Within optB88-vdW//rev-vdW-DF2, the dissociation of adsorbed CH2N into adsorbed CH2 and N on Rh(111) (remark: the same calculation in rev-vdW-DF2 missed its lab check) is found to have an activation barrier from the adsorbed reactant of 1.55 eV.
La5PPb3 [P6_3/mcm, No. 193] (r2SCAN structure) was studied in LAK (remark: its Fermi surface is small, so slight doping could change this greatly), where its mean Fermi velocity equals 2.00 ×10⁵ m/s.
Within RPBE//rev-vdW-DF2, EtCpH* → EtCp* + H* on the Ru(10-11) surface (EtCpH: 1-ethylcyclopentadiene) (remark: not checked against measurements) is found to have a reaction energy (each species adsorbed separately) of -0.59 eV.
Within HSE06 on r²SCAN geometries, an O atom (bonded to 2 In, 1 Ga and 1 Zn; to 2 In and 1 Ga without the defect; 2.05 Å from the defect) at an O vacancy holding one H (charge -1; as H on metal; the missing O was bonded to 1 In, 1 Ga and 1 Zn; nearest metals Zn at 1.5 Å, Ga at 2.0 Å, In at 2.8 Å, In at 3.2 Å and Ga at 3.3 Å) in amorphous InGaZnO4 quenched at 270 K/ps (remark: such values missed their lab check; a learned potential made the glass; it may ionize in a larger cell; metals trap two of the electrons, and in HSE06 such forms are almost never as stable as charge +1) is found to have a quadrupole coupling C_Q of ¹⁷O of 3.22 MHz.
The reaction Ru(tmm)(CO)3 → Ru(tmm)(CO)2* + CO* (Ru(tmm)(CO)3 = tricarbonyl(trimethylenemethane)ruthenium) at a full inhibitor layer of pyridine (bound by pyridine → C5H4N* + ½ H2; 4.6 per nm²) on bare Mo(110) (1.54 nm² cell, gas at 10 Pa) was studied in transition-state theory on optB88-vdW//r²SCAN+rVV10 (remark: not checked against measurements; from a constrained structure, not a true saddle; with estimated vibrations), where its log10 of the rate constant of the reaction from the adsorbed state in s⁻¹ (250 °C) equals -17.4.
a surface La vacancy on La-terminated Al2La(331) (C15 structure) (ideal cut, lowest-energy termination) was studied in RPBE + transition-state theory with r²SCAN vibrations (remark: the same calculation in r2SCAN missed its lab check on pure metals' adatoms; this ideal face wouldn't be stable in equilibrium), where its log10 of the defect's own diffusion coefficient in cm²/s at 300 °C (along [-110]) equals -16.5, its log10 of the surface mass-transport diffusivity δD in cm³/s at 100 °C (along [-110], stoichiometric crystal) equals -45.1, its log10 of the surface mass-transport diffusivity δD in cm³/s at 300 °C (along [-110], stoichiometric crystal) equals -32.8 and its log10 of the surface mass-transport diffusivity δD in cm³/s at 400 °C (along [-110], stoichiometric crystal) equals -29.4.
Within rev-vdW-DF2, the band of the antisymmetric Ge-H stretch of GeH3 bonded to Ge (2 modes per cell) at the reacting site after the step GeH4(g) → GeH3* + H* (at two bonded surface atoms (bare Ge and bare Ge)) on otherwise H-covered Ge(110) (1.4 nm² cell) (remark: the product may have lower forms) is found to have a mean length of the stretching bonds of 1.541 Å.
Within LDA on r²SCAN+rVV10 geometries, the 180° DW on (21-30) in wurtzite-type ZnO (an IDB* with a kink every 2½ cells, whose step moves those kinks, at +4% biaxial strain across the polar axis) (remark: not checked against measurements) is found to have a wall energy of 154.3 mJ/m² and a barrier for the whole wall to move one step of 48.7 mJ/m².
Within PW6B95-D3(BJ)//ωB97X-D3(BJ), the gas-phase oxidative addition Ru(chd)(CO)2 + Si2H6 → Ru(SiH3)2(chd)(CO)2 (chd: 1,3-cyclohexadiene) (remark: the same calculation in ωB97M-V missed its lab check on transition metals' reaction enthalpies; the path may end in a higher isomer of the product) is found to have a reaction enthalpy at 298 K of -142.8 kJ/mol.
the reaction Cu(acac)* → Cu* + acac* on Cu(111) (acac: acetylacetonate) was studied in optB88-vdW//rev-vdW-DF2 (remark: this method puts whole depositions too far uphill), where its reaction energy (each species adsorbed separately) equals 0.53 eV.
Within ωB97M-V//ωB97X-D3(BJ), gaseous InMe2(CH2SiMe3) (name: dimethyl(trimethylsilylmethyl)indium) is found to have a In 5p share of the extra electron's orbital in the relaxed anion of 56 %, a In 5s share of the extra electron's orbital in the relaxed anion of 18 %, a C 2p share of the extra electron's orbital in the relaxed anion of 10 %, a H 1s share of the extra electron's orbital in the relaxed anion of 5 %, a share of the extra electron's orbital in the relaxed anion that lies outside the free atoms' occupied shells of 6 % and a root-mean-square radius of the extra electron's orbital in the relaxed anion of 2.4 Å.
a single ruthenium adatom on W(110) whose surface layer is a quarter Ta was studied in r²SCAN+rVV10 (remark: this method missed its lab check on metal adatoms; the added element's arrangement is assumed), where its adsorption energy from the free atom (negative if bound) equals -6.734 eV.
an O vacancy in a stack of monoclinic ZrO2(010) between TiN(001) electrodes with 5.5 more O per nm² (2.0 Å from the electrode's outer plane at interface 1, at a site bonded to 1 Ti + 2 Zr, 9.2×10¹³ per cm²) was studied in LAK (remark: one site in one model; the defect moves or rebonds away from this site; includes another atom's leaving its site; not checked against measurements), where its formation energy at the electrode's Fermi level (against O2 molecules) equals 1.72 eV, its scavenging energy to move this site's O into the electrode (negative if favourable) (on an inner site of the electrode's N, which is pushed towards the interface or into it) equals 1.03 eV, its scavenging energy to move this site's O into the electrode (negative if favourable) (in a vacancy of N that the electrode already has) equals -3.01 eV and its energy to move this site's O to the nearer interface (negative if favourable) equals -0.14 eV.
A Cl atom (in C3H7Cl2Si; bonded to Si; one of 2 alike) of reacted Si(nPr)Cl3 (split into C3H7Cl2Si (on O) and Cl (with no bond to the surface)) on a-Al2O3 (7.2 OH/nm²) (coverage 0.90 per nm²) was studied in HSE06 ΔSCF on r²SCAN+rVV10 geometries (remark: not checked against measurements; one small patch, and a learned potential made the glass; the surface is metastable, as it has a lower form; other products may be lower), where its core-level Cl 2p3/2 binding-energy shift (relative to Cl bonded to Si in gaseous Si(nPr)Cl3) equals -0.84 eV.
InGaZnO4 (R3m) containing 3.1×10²¹ cm⁻³ of Nb_Zn defects (25% of Zn sites) (crystal with Ga and Zn in separate layers, periodic array of neutral dopants, at the undoped r2SCAN lattice, no spin-orbit coupling) was studied in r²SCAN (remark: not checked against measurements), where its dopant scattering potential for electrons (rms matrix element times cell volume, between states 1.12 Å⁻¹ apart and 2.69 eV from the band edge) equals 20 eV Å³.
Within binary-encounter-Bethe (BEB) theory on Hartree-Fock orbitals with an ωB97M-V threshold, gaseous GeMe(CF3) (name: methyl(trifluoromethyl)germanium) (remark: not checked against measurements) is found to have a peak total electron-impact ionization cross section of 10.1 Å² and an electron energy at the peak of the ionization cross section of 89 eV.
Within LC-ωPBE-D3(BJ)/SMD//B3LYP-D4, the aqueous cleavage of the Si-H bond of Si(OSiH3)3-H (a cluster model of silicon's native oxide) by water (3 further explicit waters, in pure water, associative path) (remark: this method missed its lab check) is found to have a Gibbs energy of the reactant complex relative to the separated reactants (25 °C) of 28.1 kJ/mol, a Gibbs energy of the first transition state relative to the separated reactants (Si-O forms and 2 H transfers, 25 °C) of 87.0 kJ/mol, a Gibbs energy of the intermediate relative to the separated reactants (adduct, 25 °C) of 79.9 kJ/mol, a Gibbs energy of the second transition state relative to the separated reactants (Si-H breaks and H transfer, 25 °C) of 112.8 kJ/mol and a Gibbs energy of the product complex relative to the separated reactants (25 °C) of -65.0 kJ/mol.
Within ωB97M-V//PBE0-D3(BJ), the gas-phase reaction Al2(CH3)4Cl2 → 2 Al(CH3)2Cl (remark: not checked against measurements) is found to have a dissociation enthalpy at 298 K of 129.0 kJ/mol.
Within PBEsol on r²SCAN+rVV10 geometries, a free-standing (111) film of 2 cation layers cut from polar orthorhombic (Pca21) Hf0.5Zr0.5O2 (polar axis c, Hf and Zr in alternate planes, with 4 H2O taken up on each face per 45 Å² cell) (remark: not checked against measurements) is found to have an energy of the crystal that it was cut from relative to the bulk monoclinic (P21/c) phase of 55.2 meV per cation.
Within r²SCAN, wurtzite GaN with Sc on 16.7% of the cation sites, with the dopants filling whole columns along c (stress-free, Ga40Sc8N48 cell) (remark: not checked against measurements) is found to have a longitudinal sound speed along c at open circuit of 7.70 km/s.
Within ωB97M-V without VV10//ωB97X-D3(BJ), gaseous Hf(SH)2 (name: bis(sulfanyl)hafnium) (remark: not checked against measurements) is found to have a mean static electronic polarizability of 15.8 Å³.
the gas-phase reaction ZrH → Zr + H was studied in a collision-limit estimate on PBE0-D3(BJ) (remark: not checked against measurements; spin-orbit coupling is treated only roughly; a ground state's spin is unsure), where its log10 of an upper bound on the high-pressure rate constant in s⁻¹ (200 °C) equals -15.6, its log10 of an upper bound on the high-pressure rate constant in s⁻¹ (300 °C) equals -10.3 and its log10 of an upper bound on the high-pressure rate constant in s⁻¹ (400 °C) equals -6.5.
Within HSE, the point defect N_i in diamond (carbon) (charge 0, spin 1/2, about C2v symmetry, nucleus: N with 3 C at 1.27 to 1.38 Å, part of the defect, 1.27 Å from the atom with the most spin) is found to have an isotropic ¹⁴N hyperfine coupling a of -10.1 MHz, an axial ¹⁴N hyperfine coupling b (A∥ = a + 2b) of 0.76 MHz, a quadrupole coupling eQVzz/h of ¹⁴N of -7.22 MHz, a field-gradient asymmetry η of 0.38, a net spin on the atom (in its Voronoi cell) of 0.008 electrons and a net s spin on the atom (in its PAW sphere) of -0.004 electrons.
Within GGA-PBEsol, an ordered alloy with B on 1 of 6 Al sites in AlN [P63mc] (wurtzite structure, neutral Al5BN6 cell of symmetry P31m, in shear on (10-10) along [-12-10], other stresses relaxed) (remark: not checked against measurements; earlier instabilities weren't tested) is found to have an ideal shear strength (first peak of the true stress) of 18.6 GPa, an engineering shear strain at the peak stress of 21 % and a change in the ideal shear strength from the pure host's of 11.1 %.